Simulation summary

compound  case  theory  remark  ΔRA relative to the clean boundary [fΩ m²]  specific resistance (resistance × area) [fΩ m²]  1 − T̄ (T̄ = mean electron transmission probability) [%]  Landauer conductance divided by cross-sectional area [×10¹⁵ S/m²]
substitutional Sn on Ru sites at the Σ3 (111)[1-10] STGB in CsCl-structured RuAl  3.24 solute atoms per nm²  PBEsol + Landauer transport  the same calculation in r2SCAN missed its lab check on pure metals' clean boundaries; the solute hardly binds there; the solute's site lies off the boundary plane; may not be converged  0.25  1.75  70.8  0.4047
Cl at the Σ7 (0001) twist grain boundary in hcp Ru  substituting for Ru, 2.26 solute atoms per nm²  r²SCAN + Landauer transport  this method missed its lab check on pure metals' clean boundaries; the solute changed the boundary's structure; may not be converged  0.031  0.658  52.6  0.7992
O at the Σ = 5 (310)[001] symmetric tilt grain boundary in bcc W  interstitial, 3.15 solute atoms per nm²  LAK + Landauer transport  the same calculation in r2SCAN missed its lab check on pure metals' clean boundaries; the solute changed the boundary's structure; may not be converged  0.41  1.70  56.6  0.3328
silicon-containing Σ = 3 (111)[1-10] symmetrical tilt (coherent twin) boundary in face-centred cubic Al  substituting for Al, 7.24 solute atoms per nm²  r²SCAN + Landauer transport  this method missed its lab check on pure metals' clean boundaries; the solute hardly binds there; the solute's site lies off the boundary plane; may not be converged  0.112  0.248  25.7  1.038